We ran harmonic transition-state theory on optB88-vdW//rev-vdW-DF2 on H loss from Ta(NH<sub>2</sub>)F<sub>5</sub>* to give Ta(NH)F<sub>5</sub>* and H* on the N-terminated (10-11) facet of epsilon-TaN (remark: the same calculation in rev-vdW-DF2 missed its lab check on barriers; the barrier may be far too high, as the path may not begin at the reactant's lowest pose; further bonds break past the saddle) and found that its log10 of the reverse rate constant in s⁻¹ at 300 °C, per site at unit coverages is -12.0.
We ran harmonic transition-state theory on optB88-vdW//rev-vdW-DF2 on the reaction Hhfac* → hfac* + H* on Al-terminated θ-CuAl2(001) (Hhfac: hexafluoroacetylacetone (enol), hfac: hexafluoroacetylacetonate) (remark: the same calculation in rev-vdW-DF2 missed its lab check on barriers; the surface itself rearranges) and found that its log10 of the reverse rate constant in s⁻¹ at 300 °C, per site at unit coverages is -0.7.
When the elementary step WBr₅(ads) + H(ads) → WBr₄(ads) + HBr(ads) on tetragonal WSi₂(112) with Si termination is calculated with harmonic transition-state theory on rev-vdW-DF2 (remark: this method missed its lab check on barriers; the surface itself rearranges), the log10 of the reverse rate constant in s⁻¹ at 300 °C, per site at unit coverages is 7.0.
We ran harmonic transition-state theory on RPBE//rev-vdW-DF2 on SiH<sub>3</sub>OC(CH<sub>3</sub>)(CHC(CH<sub>3</sub>)(O))(a) → SiH<sub>2</sub>OC(CH<sub>3</sub>)(CHC(CH<sub>3</sub>)(O))(a) + H(a) on iridium(211) (remark: a pose with a barely broken bond is lower; it probably has a faster way to split; the saddle is mainly another motion than the bond's breaking) and found that its log10 of the reverse rate constant in s⁻¹ at 300 °C, per site at unit coverages is -5.8.
We ran harmonic transition-state theory on r2SCAN+rVV10//rev-vdW-DF2 on the surface reaction SiH<sub>3</sub>N(C(CH<sub>3</sub>)(NCH<sub>3</sub>))(CH<sub>3</sub>)(ads) → Me-amd(ads) + SiH<sub>3</sub>(ads) on Ru(0001) (Me-amd: N,N'-dimethylacetamidinate) (remark: the same calculation in rev-vdW-DF2 missed its lab check on barriers; it probably has a faster way to split; only an estimate, as no saddle converged; a reactant or product has no intact minimum) and found that its log10 of the reverse rate constant in s⁻¹ at 300 °C, per site at unit coverages is -0.9.
We ran harmonic transition-state theory on RPBE//rev-vdW-DF2 on the reaction CH3CH2CH3* → CH3CH2CH2* + H* on Rh(111) and found that its log10 of the reverse rate constant in s⁻¹ at 300 °C, per site at unit coverages is 10.1 and its log10 of the reactive sticking probability at 300 °C is -12.1.
When SiH<sub>2</sub>Cl<sub>2</sub>(a) → SiH<sub>2</sub>Cl(a) + Cl(a) on NiSi(111)-Ni/Si is calculated with harmonic transition-state theory on RPBE//rev-vdW-DF2 (remark: the saddle is mainly another motion than the bond's breaking; further bonds break past the saddle), the log10 of the reverse rate constant in s⁻¹ at 300 °C, per site at unit coverages is -2.6 and the log10 of the reactive sticking probability at 300 °C is -10.2.
We ran harmonic transition-state theory on r2SCAN+rVV10//rev-vdW-DF2 on the reaction CH* → C* + H* on Si-terminated TiSi(210) (axes b < c < a) (remark: the same calculation in rev-vdW-DF2 missed its lab check on barriers; the surface itself rearranges) and found that its log10 of the reverse rate constant in s⁻¹ at 300 °C, per site at unit coverages is 7.5.
We ran harmonic transition-state theory on optB88-vdW//rev-vdW-DF2 on the reaction CNH* → NH* + C* on Mo/N-terminated β-Mo2N(001) (remark: the same calculation in rev-vdW-DF2 missed its lab check on barriers; the saddle has no imaginary mode on a rigid slab) and found that its log10 of the reverse rate constant in s⁻¹ at 300 °C, per site at unit coverages is -9.2.
We ran harmonic transition-state theory on rev-vdW-DF2 on the reaction Pt(CH3)2(Cp)* → Pt(CH3)2* + (Cp)* on Si-terminated PtSi(011) (axes b < a < c) (remark: this method missed its lab check on barriers; a pose with a barely broken bond is lower; the barrier may be far too high, as the path may not begin at the reactant's lowest pose) and found that its log10 of the reverse rate constant in s⁻¹ at 300 °C, per site at unit coverages is 4.7.
We ran harmonic transition-state theory on r2SCAN+rVV10//rev-vdW-DF2 on Me-amd loss from adsorbed Al(Me-amd)Cl₂, giving AlCl₂* + Me-amd*, on Al/Sc-terminated Al₃Sc(111) (Me-amd: N,N'-dimethylacetamidinate) (remark: the same calculation in rev-vdW-DF2 missed its lab check on barriers) and found that its log10 of the reverse rate constant in s⁻¹ at 300 °C, per site at unit coverages is 7.8 and its log10 of the reactive sticking probability at 300 °C is 0.0.
We ran harmonic transition-state theory on RPBE//rev-vdW-DF2 on Mo(CH<sub>3</sub>)Cl<sub>3</sub>(ads) → MoCl<sub>3</sub>(ads) + CH<sub>3</sub>(ads) on Mo(110) (remark: further bonds break past the saddle) and found that its log10 of the reverse rate constant in s⁻¹ at 300 °C, per site at unit coverages is 11.7.